| crystal | symmetry | system | functional | remark | result |
|---|---|---|---|---|---|
| gaseous WMe | - | name: methyltungsten | B2GP-PLYP-D3(BJ)//ωB97X-D3(BJ) | - | change in electronic energy from sextet to quartet 0.50 eV |
| bare Ru(0001) | - | band of the symmetric C-H stretch of CH3 bonded to N (4 modes per cell) at the reacting site after the step Hf(NMe2)4 → Hf(NMe2)3* + NMe2*, 1.0 nm² cell | r2SCAN+rVV10 | the product may have lower forms | average length of the stretching bonds 1.104 Å; k_∥ (Cartesian, interatomic, along the bond) 26.7 eV/Å² |
| gaseous BH(OH)2 | - | name: dihydroxyborane | ωB97X-D3(BJ) | - | vibrational zero-point energy 1.165 eV; lowest harmonic vibrational wavenumber 478 cm-1; maximum harmonic vibrational wavenumber 3918 cm-1 |
| hydrogen-containing Σ75 asymmetric boundary (3 -4 0)/(2 -11 10) (52.2° misorientation) in RuAl (CsCl type) | - | lowest-energy configuration from the search, coverage 3.0 nm⁻² | RPBE | not checked against measurements; a lower structure may exist | mean E_seg per solute atom (vs. most stable site in bulk RuAl, negative = bound) -0.58 eV |
| a-In-Ga-O (cation ratio In:Ga = 1:2) | - | O atom (bonded to 3 Ga; to 1 In and 3 Ga without the defect; 2.77 Å from the defect) at an O vacancy holding one H (charge -1; as H on metal; the missing O was bonded to 1 In and 3 Ga; nearest metals In at 2.0 Å, Ga at 2.1 Å, Ga at 2.2 Å, Ga at 2.4 Å and Ga at 3.2 Å) | HSE06 on r2SCAN geometries | such values missed their lab check; a learned potential made the glass; metals trap two of the electrons, and in HSE06 such forms are almost never as stable as charge +1 | NQCC C_Q for ¹⁷O 3.87 MHz |
| Ru interstitial in a-LaAlO3 | - | charge state 0, averaged over cells | r2SCAN+rVV10 on r2SCAN geometries | not checked against measurements; a learned potential made the glass | migration energy barrier to a distance of 10 Å, referenced to the lowest site 2.42 eV |
| Al (fcc) Σ=3 symmetric tilt GB, GB plane (112), rotation axis [1-10] | - | - | r2SCAN | not checked against measurements | work of separation per unit area 1.65 J/m² |
| beta-Si3N4 | P63/m | O on N's site, charge +1, C3h symmetry, atom: the defect's O, with 3 Si as neighbours | r2SCAN | - | ω_E (stiffest axis, all other atoms clamped) 606 cm-1; Einstein wavenumber along the intermediate principal axis (all other atoms fixed) 605 cm-1; ν̃_E (softest axis, all other atoms fixed) 413 cm-1 |
| zinc-blende GeSi | F-43m | Ca on Si's site, ordered model, charge -2, Ca relaxed off the site, no free-carrier scattering, 1e20 defects/cm³ | r2SCAN + T-matrix and Boltzmann transport | this method missed its lab check on dopants that give free carriers; the real, disordered material conducts heat much less well | average phonon-defect scattering rate at 0.5 THz due to the mass difference only 0.00026 ns⁻¹; average phonon-defect scattering rate at 1 THz due to the mass difference only 0.0045 ns⁻¹; average phonon-defect scattering rate at 1.5 THz due to the mass difference only 0.027 ns⁻¹; average phonon-defect scattering rate at 2 THz due to the mass difference only 0.12 ns⁻¹; average phonon-defect scattering rate at 3 THz due to the mass difference only 1.5 ns⁻¹; average phonon-defect scattering rate at 4 THz due to the mass difference only 1.2 ns⁻¹ |
| H adatom on Rh(111) precovered with 11.9 O atoms per nm² | - | periodic surface cell of 1.01 square nanometres | optB88-vdW//rev-vdW-DF2 | the same calculation in rev-vdW-DF2 missed its lab check on clean surfaces | energy of formation from H2(g) -0.07 eV; ΔΔE_ads vs. clean surface (positive = weaker binding) 0.39 eV |
| (110) face of silicon in which every outermost atom carries one hydrogen atom | - | reaction SnCl4 → SnCl3* + Cl* (opening one of the surface's Si-Si bonds), 1.25 nm² slab cell, gas phase at 10 Pa | transition-state theory on optB88-vdW//r2SCAN+rVV10 | r2SCAN+rVV10 missed its lab check on sticking probabilities; a lower path may exist; with estimated vibrations | log10 k_fwd (k_fwd in s⁻¹, adsorbed reactant) at 250 °C -7.6 |
| a-InGaZnO4 | - | O atom (bonded to 1 In and 3 Zn; 3.00 Å from the defect) at interstitial H (charge -1; as a hydroxyl; nearest metals Ga at 2.7 Å, In at 2.8 Å, In at 2.8 Å, Zn at 2.9 Å and In at 2.9 Å) | HSE06 on r2SCAN geometries | such values missed their lab check; a learned potential made the glass; it may ionize in a larger cell; metals trap two of the electrons, and in HSE06 such forms are almost never as stable as charge +1 | NQCC C_Q for ¹⁷O 1.24 MHz |